MACE-MPA-0 (machine-learned potential) run on Al2ScInO6 (P2_1/c), (010) slab, 7.7 Å slab finished: surface energy σ = 1.01 J m-2
GGA-PBE run on MoSnSrO6 (P312), (11-20) slab, 10.7 Å slab (remark: doubtful: it includes the strain energy of another functional's geometry) finished: surface energy σ = 0.74 J m-2
GGA-PBE run on Ti3NbAl2C2 (P3m1), (11-20) surface, 4.6 Å film finished: surface energy σ = 2.46 J m-2
GGA-PBEsol run on NiPdSi (Amm2), (010) slab, 11.2 Å slab finished: surface energy σ = 1.78 J m-2
GGA-PBEsol run on Zr2HfN3 (I4/mmm), (001) slab, 13.8 Å slab (remark: doubtful: it includes the strain energy of another functional's geometry) finished: surface energy σ = 1.69 J m-2
PET-MAD-S 1.6 (machine-learned potential) run on pyrite-type PtSb2 (Pa-3), (001) surface, 12.9 Å film finished: surface energy σ = 0.92 J m-2
RPBE run on Nb2TaN3 (R32), (10-10) slab, 8.8 Å slab (remark: doubtful: it includes the strain energy of another functional's geometry) finished: surface energy σ = 2.72 J m-2
PET-MAD-S 1.6 (machine-learned potential) run on Pd2LaSi2 (I4/mmm), (100) slab, 6.5 Å slab finished: surface energy σ = 1.42 J m-2
PET-OMat-S (machine-learned potential) run on InBP2 (R3m), (11-20) surface, 3.7 Å film finished: surface energy σ = 0.14 J m-2
GGA-PBEsol run on YAl2N3 (Cmc21), (110) surface, 15.0 Å film finished: surface energy σ = 1.73 J m-2
EAM (force field) run on CoFe4 (C2/m), (100) slab, 3.5 Å slab finished: surface energy σ = 1.65 J m-2
PET-OMat-S (machine-learned potential) run on AuPd (P-6m2), (11-20) slab, 5.6 Å slab finished: surface energy σ = 1.23 J m-2
DFT-LDA run on ordered Cd0.75Zn0.25S0.5Se0.5 (Cm), (010) slab, 4.2 Å slab (remark: doubtful: it includes the strain energy of another functional's geometry) finished: surface energy σ = 0.39 J m-2
PET-OMAD-S (machine-learned potential) run on VGaC2 (P3m1), (11-20) slab, 8.4 Å slab finished: surface energy σ = 1.49 J m-2
rev-vdW-DF2 run on HfO2 (P4_2/nmc), (100) slab, 5.4 Å slab (remark: doubtful: it includes the strain energy of another functional's geometry) finished: surface energy σ = 2.04 J m-2
SevenNet-0 (machine-learned potential) run on monoclinic ZrO2 (P21/c), (001) surface, 7.8 Å film finished: surface energy σ = 1.16 J m-2; vs measured: ZrO2 (monoclinic, P21/c): mean surface energy 2.9 J/m² (surface enthalpy, hydrated surface, averaged over facets, calorimetry on nanoparticles)
GGA-PBEsol run on CoCu3 (C2/c), (001) surface, 5.3 Å film finished: surface energy σ = 2.14 J m-2
GGA-PBE run on PdHfSi (Pnma), (001) slab, 15.2 Å slab finished: surface energy σ = 2.33 J m-2
PET-MAD-S 1.6 (machine-learned potential) run on ordered W0.5Mo0.5Si2 (C2/m), (100) slab, 15.6 Å slab finished: surface energy σ = 2.14 J m-2
r2SCAN meta-GGA run on ThCr2Si2-type BaRh2As2 (I4/mmm), (101) surface, 11.5 Å film finished: surface energy σ = 0.84 J m-2
DFT-LDA run on InAl4Sb5 (R3m), (11-20) surface, 4.4 Å film (remark: doubtful: it includes the strain energy of another functional's geometry) finished: surface energy σ = 0.56 J m-2
r2SCAN meta-GGA run on γ-AlTi (P4/mmm), (110) slab, 12.0 Å slab finished: surface energy σ = 1.78 J m-2
SevenNet-0 (machine-learned potential) run on MnV3 (Cmmm), (010) slab, 8.5 Å slab finished: surface energy σ = 2.89 J m-2
GGA-PBEsol run on Al2NiRh (P4/mmm), (110) slab, 4.1 Å slab finished: surface energy σ = 1.97 J m-2
PBEsol+D3(BJ) run on Bi2O2Te (I4/mmm), (101) slab, 7.6 Å slab (remark: doubtful: it includes the strain energy of another functional's geometry) finished: surface energy σ = 1.09 J m-2
GGA-PBEsol run on HfGeO4 (Cmmm), (100) slab, 6.5 Å slab finished: surface energy σ = 0.83 J m-2
WC run on w-BN, (11-20) slab, 3.8 Å slab (remark: doubtful: it includes the strain energy of another functional's geometry) finished: surface energy σ = 3.09 J m-2
DFT-LDA run on Al2InAsSb2 (I-4m2), (100) slab, 6.4 Å slab finished: surface energy σ = 0.69 J m-2
PET-OMat-S (machine-learned potential) run on α-Ta2C, (10-10) slab, 8.1 Å slab finished: surface energy σ = 3.22 J m-2
r2SCAN meta-GGA run on RuGe (Pm-3m), (110) surface, 17.0 Å film finished: surface energy σ = 1.36 J m-2
PBE+U run on ordered Hf0.5Ti0.5O2 (I-4m2), (100) slab, 5.8 Å slab (remark: doubtful: the cells may differ in a second way, such as a distortion that only some of them made, so their differences needn't come from the stated change) finished: surface energy σ = 0.86 J m-2
SevenNet-l3i5 (machine-learned potential) run on GaSrSiH (P3m1), (11-20) slab, 6.3 Å slab finished: surface energy σ = 0.69 J m-2